Computed values

Ti<sub>3</sub>V<sub>2</sub>Fe<sub>10</sub>Sn<sub>2</sub>Ge<sub>2</sub>Sb (I4/mmm) by DFT (r2SCAN) (remark: the magnetic order is undecided) → magnetic moment per atom 0.0 μB per atom